{"formula": "amorphous indium gallium oxide with an atomic In:Ga ratio of 1:1", "case": "O atom (bonded to 2 In and 1 Ga; 2.35 Å from the defect) at an O vacancy (charge +2; the missing O was bonded to 2 In and 1 Ga; nearest metals In at 2.1 Å, Ga at 2.5 Å, In at 2.6 Å, In at 3.2 Å and In at 3.3 Å)", "xc": "LAK on r2SCAN geometries", "remark": "such values missed their lab check; a learned potential made the glass; includes a lasting rearrangement of the glass", "quadrupole coupling C_Q of ¹⁷O [MHz]": 4.70}